Simulation summary

Within a mean-field microkinetic model on optB88-vdW//rev-vdW-DF2 (worse than guessing on published processes), thermal ALD of Ni2Si on Ni-terminated δ-Ni2Si(100) (axes b < a < c) from Ni(iPr-amd)2, then SiH3CH3 (doses: 10 Pa for 2 s then 100 Pa for 10 s, with 5 s purges, iPr-amd: N,N'-diisopropylacetamidinate) (remark: this model missed its lab check; growth from the precursor alone may be false; the model has no sink for the precursor's carbon, so any that stays limits growth; saturation is unsure, as dense layers rebuild the surface; unlimited, CVD-like growth from an endless supply of gas, off the film's composition, with solid C favoured) is found to have a net Ni growth per cycle at 400 °C of 2000 atoms/nm² and a net Si growth per cycle at 400 °C of 4100 atoms/nm².
Within a mean-field microkinetic model on optB88-vdW//rev-vdW-DF2 (worse than guessing on published processes), the three-pulse thermal ALD process for NiSi with NiCl2 first, Si2Cl6 second and H2 third on Ni- and Si-co-terminated NiSi(111) (doses: 10 Pa for 2 s then 100 Pa for 10 s then 100 Pa for 10 s, with 5 s purges) (remark: this model missed its lab check; growth from the precursor alone may be false; self-limited growth, off the film's composition) is found to have a net Ni growth per cycle at 100 °C of 3.1 atoms/nm² and a net Si growth per cycle at 100 °C of 0.017 atoms/nm².
Within a mean-field microkinetic model on optB88-vdW//rev-vdW-DF2 (worse than guessing on published processes), the Ni(Me-AMD)2/SiH4 thermal ALD process for NiSi2 on Si-terminated NiSi2(111) (doses: 10 Pa for 2 s then 100 Pa for 10 s, with 5 s purges, Me-amd: N,N'-dimethylacetamidinate) (remark: this model missed its lab check; growth from the precursor alone may be false; the precursor already loosens a ligand as it lands; the model has no sink for the precursor's carbon, so any that stays limits growth; saturation is unsure, as dense layers rebuild the surface; self-limited growth, off the film's composition, with solid C favoured; the amount may depend on the film's assumed reach) is found to have a net Ni growth per cycle at 400 °C of 18 atoms/nm² and a net Si growth per cycle at 400 °C of 8.4 atoms/nm².